Simulation summary

Formula; Theory; Shortest Bi-H bond in the coordination sphere of the central atom [Å]; r_max(Bi–H), central atom to ligand [Å]; Central-atom-to-ligand Bi-N distance [Å]; q(Bi) of the central atom, IAO [e]; QTAIM charge on the central Bi [e]
gaseous BiH2(NEt2); PBE0-D3(BJ); 1.789; 1.808; 2.140; 0.57; 1.06